Calculated properties

Al1 In3 N3 P1 [P3m1, trigonal], C_N center (next to 1 Al), 1 out of 12 | DFT-LDA (remark: doubtful: it includes the strain energy of another functional's geometry) | energy of substitution: 2.9 eV
Ni3In [Pm-3m], Cd substituting for In, 1 in 8 | DFT (r2SCAN) (remark: doubtful) | energy of substitution: 0.8 eV
As2 In4 N1 P1 [P-42m, tetragonal], S_As center, 1 out of 8 | PET-OMat-S (machine-learned potential) | energy of substitution: -0.9 eV
α-PbO2-type GeO2, Bi_Ge center, 1 out of 8 | DFT (r2SCAN) | energy of substitution: 4.3 eV